Computed values

HSE06 run on Pt-Cu compound PtCu₆ (space group R3̄, no. 148) finished: density of states within about 0.4 eV of the Fermi energy = 0.239 states/eV per atom
MS-PBEl run on ordered W₁.₅Mo₁.₅CrN₄ (space group P3m1, no. 156), Sb_{Mo} (site 3 of 3), 16.7% Sb substitution finished: density of states within about 0.4 eV of the Fermi energy = 0.450 states/eV per atom
HSE06 run on Ba-Zn-Ga compound BaZn₂Ga₆ (space group P4/mmm, no. 123), Al_{Ga} (10-fold site), 1 of 24 replaced (remark: doubtful) finished: density of states within about 0.4 eV of the Fermi energy = 0.297 states/eV per atom
optB88-vdW run on Mo3VTe8 (space group Imm2) finished: density of states within about 0.4 eV of the Fermi energy = 0.399 states/eV per atom, spin polarisation in the vicinity of the Fermi level = -8.60 %, largest local magnetic moment (spin contribution) = 0.643 μB